First-principles data

crystal  symmetry  system  theory  surface energy [J/m2]
ScTlGeBr6  #149  (11-20) facet, 7.0 Å thick  HSE06  0.08